crystal; space group; case; method; result
La5YSb6; C2/m; -; hybrid DFT (HSE06); electronic DOS in a window of about ±0.4 eV centered on the Fermi energy 0.100 states/eV per atom
GaSn2Sb; No. 122; Pb at the Ga position, 1 in 8; DFT (r2SCAN); electronic DOS in a window of about ±0.4 eV centered on the Fermi energy 0.192 states/eV per atom
PtPbAsO6; P312; neutral Li interstitial, 27-atom cell; optB88-vdW; electronic DOS in a window of about ±0.4 eV centered on the Fermi energy 0.298 states/eV per atom
Zr2FeRuCo8; No. 115; -; SOGGA11; "electronic DOS in a window of about ±0.4 eV centered on the Fermi energy 1.411 states/eV per atom; degree of spin polarisation around E_F -49.52 %; highest spin moment of any atom 2.797 μ_B"
MgAg2Ga5; No. 55; neutral vacancy on the Ga sublattice (next to 4 Ag, 6 Ga and 2 Mg), 32-atom cell; DFT (r2SCAN); electronic DOS in a window of about ±0.4 eV centered on the Fermi energy 0.305 states/eV per atom
La2Au3Zn6; No. 157; neutral Au-on-Zn antisite (8-fold site), 33-atom cell; DFT (r2SCAN); electronic DOS in a window of about ±0.4 eV centered on the Fermi energy 0.545 states/eV per atom
Ti3S4Se2; No. 156; -; HLE17; electronic DOS in a window of about ±0.4 eV centered on the Fermi energy 0.304 states/eV per atom
MnCo4Ge6; I-42m; -; hybrid DFT (HSE06); "electronic DOS in a window of about ±0.4 eV centered on the Fermi energy 0.220 states/eV per atom; degree of spin polarisation around E_F 7.98 %; highest spin moment of any atom 4.483 μ_B"
Pt2Te3; R-3c; Pb substituting for Pt, 1 in 12; rev-vdW-DF2; electronic DOS in a window of about ±0.4 eV centered on the Fermi energy 0.525 states/eV per atom
FeCo2; No. 123; neutral vacancy on the Co sublattice (next to 4 Co and 4 Fe), 24-atom cell; BEEF-vdW; "electronic DOS in a window of about ±0.4 eV centered on the Fermi energy 0.952 states/eV per atom; degree of spin polarisation around E_F -70.76 %; net spin magnetic moment per cell 47.77 μ_B; highest spin moment of any atom 2.769 μ_B"
Ti4CuBi2; No. 15; -; DFT-PBEsol; electronic DOS in a window of about ±0.4 eV centered on the Fermi energy 1.238 states/eV per atom
LaIr2Zn2B; No. 123; neutral Zn-on-B antisite, 24-atom cell; DFT (r2SCAN); electronic DOS in a window of about ±0.4 eV centered on the Fermi energy 0.312 states/eV per atom
BaZnGa; No. 194; Sr at the Ba position, 1 in 8; r²SCAN+D4; electronic DOS in a window of about ±0.4 eV centered on the Fermi energy 0.775 states/eV per atom
Pd7SnSb2; No. 69; Cd at the Sb position, 1 in 6; DFT-PBEsol; electronic DOS in a window of about ±0.4 eV centered on the Fermi energy 0.327 states/eV per atom
Hf6ZrTiN2; No. 225; -; AM05; "electronic DOS in a window of about ±0.4 eV centered on the Fermi energy 0.877 states/eV per atom; enthalpy of mixing ΔH_mix from the Pm-3m end members Hf3ZrN and Hf3TiN 8.075 meV atom⁻¹"
V6PtNi; No. 200; -; hybrid DFT (HSE06); electronic DOS in a window of about ±0.4 eV centered on the Fermi energy 0.819 states/eV per atom
SnPtS2Te2; No. 156; As at the S position (site 1 of 2), 1 in 8; r²SCAN+rVV10; electronic DOS in a window of about ±0.4 eV centered on the Fermi energy 0.214 states/eV per atom
YSc2InN; No. 123; neutral Y-on-Sc antisite, 30-atom cell; DFT (r2SCAN); electronic DOS in a window of about ±0.4 eV centered on the Fermi energy 0.462 states/eV per atom
MnB; Cmcm; Rh substituting for Mn, 1 in 12; hybrid DFT (HSE06); "electronic DOS in a window of about ±0.4 eV centered on the Fermi energy 0.255 states/eV per atom; degree of spin polarisation around E_F -23.12 %; net spin magnetic moment per cell 33.19 μ_B; highest spin moment of any atom 3.276 μ_B"
HfV8Mo3; No. 156; neutral vacancy on the vanadium sublattice (site 1 of 4), 36-atom cell; hybrid DFT (HSE06); electronic DOS in a window of about ±0.4 eV centered on the Fermi energy 0.573 states/eV per atom
Pt5Sn; No. 65; neutral vacancy on the Pt sublattice (site 2 of 3), 36-atom cell; DFT (r2SCAN); electronic DOS in a window of about ±0.4 eV centered on the Fermi energy 0.722 states/eV per atom
Ni8Si; No. 139; neutral Si-on-Ni antisite (next to 10 Ni and 2 Si), 27-atom cell; r²SCAN+rVV10; "electronic DOS in a window of about ±0.4 eV centered on the Fermi energy 0.904 states/eV per atom; degree of spin polarisation around E_F -46.85 %; net spin magnetic moment per cell 8.848 μ_B; highest spin moment of any atom 0.588 μ_B"
ordered Mo0.375W0.625N; No. 12; -; DFT (r2SCAN); "electronic DOS in a window of about ±0.4 eV centered on the Fermi energy 0.333 states/eV per atom; enthalpy of mixing ΔH_mix from the P63/mmc end members MoN and WN 2.454 meV atom⁻¹"
TiCoGe; No. 157; Si at the Ge position (next to 6 Co and 3 Ti), 1 in 9; hybrid DFT (HSE06); "electronic DOS in a window of about ±0.4 eV centered on the Fermi energy 0.315 states/eV per atom; degree of spin polarisation around E_F -23.64 %; net spin magnetic moment per cell 10.59 μ_B; highest spin moment of any atom 1.698 μ_B"
MgAu14Al; No. 123; -; r²SCAN+SOC; electronic DOS in a window of about ±0.4 eV centered on the Fermi energy 0.314 states/eV per atom
Ta5NbAs3P3; P3m1; -; r²SCAN+SOC; electronic DOS in a window of about ±0.4 eV centered on the Fermi energy 0.175 states/eV per atom
rock-salt InP; No. 225; W at the In position, 6.25% W; SOGGA; electronic DOS in a window of about ±0.4 eV centered on the Fermi energy 0.410 states/eV per atom
NbNi3; P63/mmc; -; DFT (r2SCAN); "electronic DOS in a window of about ±0.4 eV centered on the Fermi energy 0.562 states/eV per atom; G_Hill 99.75 GPa; E_VRH 261.6 GPa; C11 399.8 GPa; C12 158.9 GPa; C13 140.6 GPa"
Ba2Sr2Cu; No. 123; -; r²SCAN+SOC; electronic DOS in a window of about ±0.4 eV centered on the Fermi energy 1.053 states/eV per atom
Sr2MgAu4Ge3; No. 115; neutral Mg-on-Au antisite (site 3 of 3), 30-atom cell; N12; electronic DOS in a window of about ±0.4 eV centered on the Fermi energy 0.415 states/eV per atom
La3Rh2C2N3; No. 139; neutral vacancy on the La sublattice (6-fold site), 50-atom cell; hybrid DFT (HSE06); electronic DOS in a window of about ±0.4 eV centered on the Fermi energy 0.200 states/eV per atom
K2AgCuF6; No. 139; neutral He interstitial, 30-atom cell; DFT (r2SCAN); electronic DOS in a window of about ±0.4 eV centered on the Fermi energy 0.317 states/eV per atom